DFT results

Task: estimate the r2SCAN result for monoclinic Ag3ZnYBa (space group No. 9) (remark: doubtful: the cell and its end members may not have kept one structure).
Answer: mixing enthalpy with respect to Immm BaYZn4 and Immm BaYAg4 0.122 meV/atom